| Crystal | Symmetry | System | Method | Remark | Result |
|---|---|---|---|---|---|
| Al2SiS | I-42d | - | PET-OMAD-S (machine-learned potential) | - | lowest optical phonon frequency at Γ (imaginary shown as negative) 113.4 cm-1; lattice thermal conductivity at 300 K, averaged over x, y and z 19.16 W/(m K); lattice thermal conductivity perpendicular to the c axis at 300 K 19.85 W/(m K); κL along the c axis at 300 K 17.77 W/(m K); isotopically pure lattice thermal conductivity κ_pure at 300 K, averaged over x, y and z 19.29 W/(m K) |
| GaSbNP | P3m1 | using the GaAlNP cell parameters | HSE06 | - | lowest optical phonon frequency at Γ (imaginary shown as negative) 18.91 cm-1 |
| CuIn4AlSe8 (copper indium aluminum selenide) | P-42m | - | HISS+SOC | - | lowest optical phonon frequency at Γ (imaginary shown as negative) 47.11 cm-1 |
| Ag3CuCl4 | I-42m | +3.6% biaxial strain in the (100) plane | GFN1-xTB (tight binding) | - | lowest optical phonon frequency at Γ (imaginary shown as negative) 42.75 cm-1 |
| ZrTi2CuIn2 | I4/mmm | - | PBEsol | - | lowest optical phonon frequency at Γ (imaginary shown as negative) 65.48 cm-1 |
| ordered Sn0.25Si0.75 | P3m1 | - | PBEsol | - | lowest optical phonon frequency at Γ (imaginary shown as negative) 65.36 cm-1; lattice thermal conductivity at 300 K, averaged over x, y and z 42.71 W/(m K); lattice thermal conductivity perpendicular to the c axis at 300 K 50.26 W/(m K); κL along the c axis at 300 K 27.61 W/(m K); isotopically pure lattice thermal conductivity κ_pure at 300 K, averaged over x, y and z 47.84 W/(m K) |
| manganese ditelluride | P63/mmc | - | rVV10 | not the ground state | lowest optical phonon frequency at Γ (imaginary shown as negative) 23.83 cm-1 |
| Hf4AuGeC2 | P-6m2 | - | PET-OMAD-S (machine-learned potential) | - | lowest optical phonon frequency at Γ (imaginary shown as negative) 46.27 cm-1 |
| W3MoAl2C2 | P3m1 | - | PBEsol | - | lowest optical phonon frequency at Γ (imaginary shown as negative) 60.17 cm-1; basal-plane resistivity due to electron-phonon scattering at 300 K 21.80 μΩ·cm; c-axis resistivity due to electron-phonon scattering at 300 K 54.95 μΩ·cm; λe-ph 0.594; average distance an electron travels between collisions at 300 K 4.303 nm |
| intermetallic TaMo5 | P2/m | uniaxial [100] strain of -1% | EAM (force field) | - | lowest optical phonon frequency at Γ (imaginary shown as negative) 140.7 cm-1 |
| intermetallic NbPd2Al | P4/mmm | pressure: 4 GPa | r2SCAN | - | lowest optical phonon frequency at Γ (imaginary shown as negative) 119.8 cm-1 |
| intermetallic HfFe4Au | F-43m | - | PBEsol | - | lowest optical phonon frequency at Γ (imaginary shown as negative) 123.2 cm-1 |
| hexagonal yttrium disilicide | - | - | r2SCAN | - | lowest optical phonon frequency at Γ (imaginary shown as negative) 134.3 cm-1 |
| brookite titanium(IV) oxide | - | - | CHGNet 0.3.0 (machine-learned potential) | - | lowest optical phonon frequency at Γ (imaginary shown as negative) 83.30 cm-1 |
| MgHg5Se4Te2 | P31m | - | PET-OMat-S+D3(BJ) (machine-learned potential) | - | lowest optical phonon frequency at Γ (imaginary shown as negative) 14.09 cm-1 |
| intermetallic WPt2 | Immm | uniaxial [100] strain of -1.5% | EAM (force field) | - | lowest optical phonon frequency at Γ (imaginary shown as negative) 63.91 cm-1 |
| AgBi3O6 | P2/m | - | MACE-MPA-0 (machine-learned potential) | - | lowest optical phonon frequency at Γ (imaginary shown as negative) 50.20 cm-1 |
| ordered ZnS0.25Se0.75 | I-42m | - | PBEsol | - | lowest optical phonon frequency at Γ (imaginary shown as negative) 71.62 cm-1; mean high-frequency relative permittivity 7.079; direction-averaged n(0) 2.661; birefringence n∥ − n⊥ relative to the optic axis 0.001 |
| Pb5SSe3Te | I4mm | - | HSE06 | - | lowest optical phonon frequency at Γ (imaginary shown as negative) -63.31 cm-1 |
| Sr2Ca4TeSe5 | C2 | sheared by +1.12% between the [100] and [010] axes | r2SCAN | - | lowest optical phonon frequency at Γ (imaginary shown as negative) 83.68 cm-1 |
| intermetallic ScHfAg4 | P4/mmm | - | HSE06 | - | lowest optical phonon frequency at Γ (imaginary shown as negative) 84.64 cm-1 |
| Li2Tl2STe3 | C2 | +1% biaxial strain in the (001) plane, other dimensions held | HSE06 | - | lowest optical phonon frequency at Γ (imaginary shown as negative) 43.04 cm-1 |
| Ag2HgSnS3Te | Cm | - | PET-MAD-S 1.6 (machine-learned potential) | - | lowest optical phonon frequency at Γ (imaginary shown as negative) 21.83 cm-1 |
| silicon(IV) selenide | Fdd2 | using the GeSe2 cell parameters | r2SCAN | - | lowest optical phonon frequency at Γ (imaginary shown as negative) 24.95 cm-1 |
| C49 titanium disilicide | Cmcm | biaxially strained by +2% in the (100) plane | LDA | - | lowest optical phonon frequency at Γ (imaginary shown as negative) 193.8 cm-1 |
| ScTi2N (scandium titanium nitride) | Cmmm | - | PET-MAD-S 1.6 (machine-learned potential) | - | lowest optical phonon frequency at Γ (imaginary shown as negative) 207.6 cm-1 |
| CoTaO3 (cobalt tantalum oxide) | R-3 | using the CoVO3 cell parameters | PBEsol | - | lowest optical phonon frequency at Γ (imaginary shown as negative) 130.1 cm-1 |
| V2Se | P4/nmm | - | HSE06+D3(BJ) | - | lowest optical phonon frequency at Γ (imaginary shown as negative) -72.44 cm-1 |
| intermetallic MoCo | P4/mmm | biaxially strained by +2% in the (001) plane | PET-OMat-S (machine-learned potential) | - | lowest optical phonon frequency at Γ (imaginary shown as negative) 169.0 cm-1 |
| LaRh2Si2N | I4/mmm | biaxially strained by +3% in the (100) plane | PET-OMAD-S (machine-learned potential) | - | lowest optical phonon frequency at Γ (imaginary shown as negative) 69.80 cm-1 |
| intermetallic PdAg5 | Cmmm | biaxially strained by +0.8% in the (100) plane | r2SCAN | - | lowest optical phonon frequency at Γ (imaginary shown as negative) 93.06 cm-1 |
| Au3TaTe4 | P-43m | - | PBEsol | - | lowest optical phonon frequency at Γ (imaginary shown as negative) 36.22 cm-1; mean high-frequency relative permittivity 10.69; lattice thermal conductivity at 300 K, averaged over x, y and z 2.287 W/(m K); isotopically pure lattice thermal conductivity κ_pure at 300 K, averaged over x, y and z 2.293 W/(m K); direction-averaged n(0) 3.270; birefringence n∥ − n⊥ relative to the optic axis 0.000 |